DFT results

Within r2SCAN+U, rhombohedral Cs2ZnV3F12 (R-3m, #166) is found to have a Zn 3d projected DOS at the Fermi level (states/eV per Zn atom) of 0.001, a V 3d projected DOS at the Fermi level (states/eV per V atom) of 1.40 and a F 2p projected DOS at the Fermi level (states/eV per F atom) of 0.041.
monoclinic Sr3Ag2Sn4 (C2/m, #12) was studied in r2SCAN, where its mean interband ε″ (800–2500 nm) equals 18.
Within r2SCAN with spin–orbit coupling, monoclinic BaCdGaF7 (C2/c, #15) is found to have a valence-band spin splitting of 0.00 meV, a k-linear spin-splitting coefficient of the valence band of 0.00 eV Å, a spin splitting of the conduction band of 0.00 meV and a linear spin-splitting coefficient of the conduction band of 0.00 eV Å.
tetragonal ZnSn4 (I4/mmm, #139) was studied in r2SCAN, where its absorption cross section per particle volume (C_abs/V) for a small sphere immersed in water, 400 to 700 nm equals 8.6 μm²/μm³ and its absorption cross section per particle volume (C_abs/V) for a small sphere immersed in water, 700 to 1350 nm equals 0.94 μm²/μm³.
TlMgPuBr6 (P-31c) was studied in r2SCAN+rVV10, where its DOS effective mass m_d* of the conduction band equals 11 mₑ, its effective DOS N_c (T = 300 K) equals 8.8e+20 cm^-3, its energy separation to the next conduction band of the same spin equals 0.00 eV, its energy separation to the opposite-spin conduction band minimum equals 1.69 eV, its m_h* (DOS) equals 22 mₑ and its effective density of states at the valence band edge at 300 K equals 2.6e+21 cm^-3.
monoclinic Fe2Ni8In (C2/m, #12) was studied in r2SCAN, where its iron electric field gradient (V_zz) equals -0.41 ×10²¹ V/m², its quadrupole asymmetry parameter for iron equals 0.11, its indium electric field gradient (V_zz) equals -2.28 ×10²¹ V/m², its quadrupole asymmetry parameter for indium equals 0.86, its abs(C_Q) for In equals 42.6 MHz and its highest ν_NQR(In) equals 6.65 MHz.
trigonal Sc2Ag3Zn4 (P-3m1, #164) was studied in r2SCAN, where its Bader partial charge averaged over Sc sites equals 1.50 e, its Bader partial charge averaged over Ag sites equals -0.63 e and its Bader partial charge averaged over Zn sites equals -0.28 e.
Within r2SCAN, monoclinic Zr2GaSi (P2_1/m, #11) is found to have a color coordinate L* of 75, a CIELAB a* (+ red, − green) of -1, a b* of 2 and a C* of 2.